Formula & Space group & System & Theory & Result \\
\hline
BiB3O6 & Pca21 & interstitial O & r²SCAN with HSE06 band edges & unpaired electrons (charge +2) 0.00; unpaired electrons (charge 0) 0.00; unpaired electrons (charge -1) 1; unpaired electrons (charge -2) 0.00 \\
cubic Li$_3$TlTiS$_4$ & P-43m, no. 215 & Ti$_{\mathrm{Li}}$ & r²SCAN+rVV10 with HSE06 band edges & unpaired electrons (charge +3) 0.00; unpaired electrons (charge +2) 1; unpaired electrons (charge +1) 2; unpaired electrons (charge -1) 0.00 \\